3C-SiC in F-43m, Er on Si's site by DD-RSH-CAM -> distance from the Er atom to its nearest neighbour, C (charge +1) 2.20 Å, displacement of the Er atom from the lattice site (charge +1) 0.18 Å, distance from the Er atom to its nearest neighbour, C (charge 0) 2.20 Å, displacement of the Er atom from the lattice site (charge 0) 0.17 Å, distance from the Er atom to its nearest neighbour, C (charge -1) 2.20 Å, displacement of the Er atom from the lattice site (charge -1) 0.01 Å